Calculated properties

hexagonal Ba$_3$SbBO$_3$ (P6$_3$/mmc, no. 194) by r²SCAN → modulus of rigidity (G) 28 GPa, Young's modulus of elasticity 71 GPa
InAsO3 (R3m), (11-23) surface by r²SCAN (remark: may be polar) → E$_{surf}$ 0.80 J m-2